Calculated properties

## a shorted capacitor of polar (Pca21) Hf0.5Zr0.5O2 (001) between Rh(110) electrodes, 8 cation planes thick, ordered alloy, fcc Rh strained to fit the film, abrupt single-domain model, polarization counted from cubic fluorite
TASK on r2SCAN+rVV10 geometries results
remark: the same calculation in r2SCAN+rVV10 missed its lab check; includes any change in the interface's bonding
Φ_n(P away from electrode) − Φ_n(P toward electrode): -0.43 eV